LAK gives the tantalum titanium carbide TaTiC2 in R-3m, #166 (remark: doubtful: it includes the strain energy of another functional's geometry) a formation enthalpy of -0.86 eV per atom.
GW (G0W0@PBE) gives c-boron nitride (-1.5% (001) biaxial strain) a calculated band gap of 5.88 eV. Experimentally, unstrained BN (zincblende, F-43m) has a band gap of 6.3 eV (single crystal, indirect, band edge emission).